First-principles data

ligand-exchange pathway from TaI₅ + Al(C₂H₅)₃ to Ta(C₂H₅)I₄ + Al(C₂H₅)₂I in the gas phase; PBE0-D3(BJ)//ωB97X-D3(BJ) (remark: not checked against measurements); enthalpy change from reactants to products at 298 K -49.1 kJ/mol
gas-phase reaction Hf(CH3O)(MeCp)2(CH3) + SiH3NHSiH3 → Hf(N(SiH3)2)(CH3O)(MeCp)2 + CH4, second reactant: a molecular model of an imide bridge; surface modeled: silicon nitride; PW6B95-D3(BJ)//ωB97X-D3(BJ) (remark: not checked against measurements); enthalpy change from reactants to products at 298 K -138.0 kJ/mol
gas-phase reaction SiH3I → SiHI + H2; RPBE//PBE0-D3(BJ) (remark: not checked against measurements); molar enthalpy of reaction at 298 K 162.6 kJ/mol
vapor-phase reaction of the amidinate Ir(Me-amd)(CO)₂ with HCl yielding IrH(Me-amd)Cl(CO)₂, Me-amd: N,N'-dimethylacetamidinate; r2SCAN-D4//ωB97X-D3(BJ) (remark: the same calculation in ωB97M-V missed its lab check on transition metals' reaction enthalpies; the path may end in a higher isomer of the product); enthalpy change from reactants to products at 298 K -79.8 kJ/mol
gas-phase reaction Si(CH3)3(OCH3) + cyclo[CH2SiH2CH2SiH2] → Si(CH3)3(CH2SiH2CH2SiH2OCH3), second reactant: a molecular model of a carbosilane ring of two Si; surface modeled: a low-k organosilicate; PW6B95-D3(BJ)//ωB97X-D3(BJ) (remark: not checked against measurements); enthalpy change from reactants to products at 298 K -80.2 kJ/mol
the gas-phase reaction La(iPr-fmd)3 + H2O → La(OH)(iPr-fmd)2 + HiPr-fmd, iPr-fmd: N,N'-diisopropylformamidinato; PBE0-D3(BJ) (remark: not checked against measurements); reaction enthalpy change, ΔH_rxn (298 K) 30.0 kJ/mol; reaction entropy at 298 K and 1 bar 72 J/(mol K)
the gas-phase reaction SiCl2(CH3)2 → C2H6 + SiCl2; ωB97M-V//PBE0-D3(BJ) (remark: not checked against measurements); molar enthalpy of reaction at 298 K 209.6 kJ/mol
the gas-phase reaction TeH(NHMe) → TeH2 + HN=CH2; r2SCAN-D4//PBE0-D3(BJ) (remark: not checked against measurements); reaction enthalpy change, ΔH_rxn (298 K) 56.0 kJ/mol
gas-phase reaction ZnH2 → Zn + H2; CCSD(T)//PBE0-D3(BJ) (remark: not checked against measurements); reaction enthalpy change, ΔH_rxn (298 K) -8.4 kJ/mol
gas-phase reaction HfCp2Cl2 + cyclo[NHSiH2NHSiH2] → Hf(NHSiH2NHSiH2Cl)Cp2Cl, second reactant: a molecular model of a silazane ring of two Si; surface modeled: silicon nitride; ωB97M-V//ωB97X-D3(BJ) (remark: not checked against measurements; a structure keeps a stray imaginary mode); enthalpy change from reactants to products at 298 K -64.2 kJ/mol; Gibbs free energy of reaction at 100 °C and 1 bar 2.1 kJ/mol; Gibbs free energy of reaction at 200 °C and 1 bar 21.0 kJ/mol; Gibbs free energy of reaction at 300 °C and 1 bar 39.9 kJ/mol; Gibbs free energy of reaction at 400 °C and 1 bar 58.7 kJ/mol
gas-phase reaction Al(C2H5)I2 → Al(C2H5)I + I; ωB97M-V//PBE0-D3(BJ) (remark: not checked against measurements); molar enthalpy of reaction at 298 K 337.2 kJ/mol
gas-phase reaction GaMe2(iPr) → GaHMe2 + propene; r2SCAN-D4//PBE0-D3(BJ) (remark: not checked against measurements); reaction enthalpy change, ΔH_rxn (298 K) 95.0 kJ/mol
Ta(CH₃)₃Cl + SiH₃Cl abstraction channel of the gas-phase Ta(CH₃)₃Cl₂ + SiH₃ reaction; ωB97M-V//ωB97X-D3(BJ) (remark: this method missed its lab check on transition metals' reaction enthalpies; strong spin-orbit coupling is left out); enthalpy change from reactants to products at 298 K -43.9 kJ/mol; Gibbs free energy of reaction at 100 °C and 1 bar -55.9 kJ/mol; Gibbs free energy of reaction at 200 °C and 1 bar -59.7 kJ/mol; Gibbs free energy of reaction at 300 °C and 1 bar -63.6 kJ/mol; Gibbs free energy of reaction at 400 °C and 1 bar -67.6 kJ/mol
gas-phase reaction Al(CH3CH(CH2)CH3)2Cp → AlH(CH3CH(CH2)CH3)Cp + CH3C(CH2)CH3; r2SCAN-D4//PBE0-D3(BJ) (remark: the same calculation in ωB97M-V missed its lab check); molar enthalpy of reaction at 298 K 103.3 kJ/mol
Ru(C₆H₆) + HI → RuH(C₆H₆)I (gas phase, oxidative addition); PBE0-D3(BJ)//ωB97X-D3(BJ) (ωB97X-V for some structures) (remark: the same calculation in ωB97M-V missed its lab check on transition metals' reaction enthalpies); enthalpy change from reactants to products at 298 K -257.9 kJ/mol
gas-phase reaction AlCpI2 → AlCp + I2; RPBE//PBE0-D3(BJ) (remark: not checked against measurements); molar enthalpy of reaction at 298 K 248.4 kJ/mol